Within HSE06, the barium magnesium bismuth hydride BaMgBiH (P3m1, trigonal) is found to have a calculated minimum direct energy gap of 2.23 eV. Within r2SCAN+rVV10 with independent particles and HSE06's gap, Ba₃B₂S₆ (R3̄c, rhombohedral) is found to have a high-frequency dielectric constant ε_∞ in the independent-particle approximation of 4.45, an Abbe number of 19.7, a polarization-dependent absorption edge shift of 0.07 eV and an absorption coefficient at 589 nm of 0.00 per μm. Within Boltzmann equation in PET-MAD, on a structure that the potential relaxed and DFT didn't, potassium lanthanum sulfide (R3̄m, rhombohedral) (temperature: 300) is found to have a wave-like tunneling fraction of κ_L at 300 K from the Boltzmann transport equation with a machine learning potential of 2 %, a four-phonon scattering rate normalized to the total rate for heat-carrying phonons at 300 K (BTE with MLP force constants) of 9 % and a phonon mean free path at 50% cumulative lattice thermal conductivity at 300 K (BTE, machine-learning potential) of 18.8 nm. Within r²SCAN, the Ba-In-Ga-Bi compound Ba₅In₂Ga₃Bi (P6̄m2, hexagonal) is found to have a net spin moment of 0.0 μB/atom.